Simulation summary

formula & symmetry & system & theory & remark & result \\
\hline
MnFe & P-6m2 & Cr substituting for Fe, 1 in 18 & BEEF-vdW & - & substitution energy E_sub 0.17 eV \\
PdCu4In & F-43m, #216 & In-site Ga (Ga_In), substituted fraction x = 1/4 & PET-MAD-S 1.6 (machine-learned potential) & - & substitution energy E_sub 0.32 eV \\
Rb2RuCl5Br & I4mm, #107 & (100)-oriented surface, 10.6 Å thick & WC & - & total magnetic moment per atom 0.22 μB per atom \\
Nb5S4 & I4/m, #87 & (101)-oriented surface, 9.3 Å thick & PET-MAD-S 1.6 (machine-learned potential) & - & γ_surf 1.51 J/m^2 \\
HfZr4C4 & I4/m, #87 & (100)-oriented surface, 11.1 Å thick & HSE06 & - & density of states within about 0.2 eV of the Fermi energy 0.210 states/eV per atom \\
V11Pt & Immm, #71 & (001)-oriented surface, 12.4 Å thick & r2SCAN & - & γ_surf 3.06 J/m^2 \\
V3Zn2N & P4132 & (001) surface, 4.9 Å film & PBEsol & - & work function φ 4.15 eV \\
ordered ScSe0.8S0.2 & I4/m, #87 & (110)-oriented surface, 12.0 Å thick & PBEsol & - & work function φ 3.12 eV \\
Pb4CdS5 & I4/m, #87 & (001)-oriented surface, 5.9 Å thick & HISS & - & electron affinity (EA) 2.55 eV \\
wolframite-type FeMoO4 & P2/c, #13 & (001)-oriented surface, 4.9 Å thick & HISS & doubtful: this k-mesh is coarse for a metal & electron affinity (EA) 4.01 eV \\
ordered In0.5Ga0.125Al0.375N & Pm, #6 & neutral Ga on the In site (Ga_In) (site 4 of 4), 32-atom supercell, elemental reference states & PBEsol & - & formation energy E_f -1.37 eV \\
Pt6PdAl & P4/mmm, #123 & neutral Pt on the Al site (Pt_Al), 32-atom supercell, elemental reference states & MACE-MPA-0 (machine-learned potential) & - & formation energy E_f 2.68 eV \\
Y4Pt4GaSn & P4/m & - & PBEsol & - & mean atomic volume 21.0 Å³/atom \\
HfNbPd & P4/nmm & (100) surface, 6.8 Å film & BEEF-vdW & - & work function φ 3.76 eV \\
Ba2IrPdIn4 & Amm2, #38 & (110)-oriented surface, 9.8 Å thick & rev-vdW-DF2 & - & density of states within about 0.2 eV of the Fermi energy 0.614 states/eV per atom \\
Rb2ReI6 & Fm-3m, #225 & - & LDA & not the ground state & hole effective mass mh* harmonically averaged over directions 1.898 m0; highest spin moment of any atom 1.935 Bohr magnetons \\
Cs2NpBr6 & Fm-3m, #225 & - & r2SCAN & not the ground state & highest spin moment of any atom 2.970 Bohr magnetons \\
rutile MoO2 & P42/mnm, #136 & (110)-oriented surface, 13.9 Å thick & HISS & - & density of states within about 0.2 eV of the Fermi energy 0.320 states/eV per atom \\
RaCd2As2 & P-3m1, #164 & - & r2SCAN & - & hole effective mass mh* harmonically averaged over directions 0.105 m0 \\
Pt8Ga & I4/mmm & Ir substituting for Pt (next to 2 Ga and 10 Pt), 1 in 24 & HSE06 & doubtful & substitution energy E_sub 0.51 eV \\
CaPSe3 & P21/c, #14 & (110)-oriented surface, 9.0 Å thick & HSE06 & - & electron affinity (EA) 4.75 eV \\
ordered Hf0.75Ti0.25S1.75Se0.25 & Cm, #8 & Hf-site Bi (Bi_Hf) (next to 4 S and 2 Se), substituted fraction x = 1/9 & r2SCAN+D3(BJ) & doubtful & unit cell dimension a 13.34 Å; relative change in volume per atom 1.144 % \\
Hf4AlC2Te & P-6m2, #187 & neutral Al on the Hf site (Al_Hf) (site 1 of 2), cell size N_atoms = 32 & MGGAC & - & density of states within about 0.4 eV of the Fermi energy 0.274 states/eV per atom \\
SrCeI4 & C2/c & (100) surface, 4.2 Å film & PBEsol & - & theoretical band gap 0.00 eV \\